When the reaction Zn(C2H5)(acac)* → Zn(acac)* + C2H5* on Mo(110) (acac: acetylacetonate) is calculated with harmonic transition-state theory on rev-vdW-DF2 (remark: this method missed its lab check on barriers; a reactant or product has no intact minimum), the log10 k_fwd (s⁻¹) at 200 °C is 7.5, the log10 k_fwd (s⁻¹) at 300 °C is 8.2, the log10 k_fwd (s⁻¹) at 400 °C is 8.6 and the base-10 logarithm of the reactive sticking coefficient at 300 °C is 0.0.

When the reaction Ru(hfac)2(CO)* → Ru(hfac)2* + CO* on Ru(0001) (hfac: hexafluoroacetylacetonate) is calculated with harmonic transition-state theory on r2SCAN+rVV10//rev-vdW-DF2 (remark: the same calculation in rev-vdW-DF2 missed its lab check on barriers; a much lower path may exist), the log10 k_fwd (s⁻¹) at 200 °C is -6.5, the log10 k_fwd (s⁻¹) at 300 °C is -2.7, the log10 k_fwd (s⁻¹) at 400 °C is -0.1 and the log10 of the reverse rate constant in s⁻¹ at 300 °C, per site at unit coverages is -5.8.

When the reaction CCHCHC(CH)CHC* + O* → CCHCHC(C)CHC* + OH* on the Rh(111) surface is calculated with harmonic transition-state theory on optB88-vdW//rev-vdW-DF2 (remark: the same calculation in rev-vdW-DF2 missed its lab check on barriers), the log10 of the forward rate constant in s⁻¹ at 200 °C, per site at unit coverages is -0.1, the log10 of the forward rate constant in s⁻¹ at 300 °C, per site at unit coverages is 2.4, the log10 of the forward rate constant in s⁻¹ at 400 °C, per site at unit coverages is 4.1 and the log10 of the reverse rate constant in s⁻¹ at 300 °C, per site at unit coverages is 2.4.